Q: What does DFT-r2SCAN give for NdGeBO5 in P2_1/c, no. 14?
A: The mean Bader atomic volume of neodymium is 16.2 Å³, the mean Bader atomic volume of germanium is 7.3 Å³, the mean Bader atomic volume of boron is 1.2 Å³ and the mean Bader atomic volume of oxygen is 14.1 Å³.

Q: What does r2SCAN+rVV10 shifted to the HSE06 gap give for C9H6IN in P2_1/c, no. 14?
A: The b-axis refractive index at 589 nm is 1.83, the refractive index at 589 nm for light polarized at 10° to a is 2.10 and the refractive index at 20° from [001] at a wavelength of 589 nm is 2.24.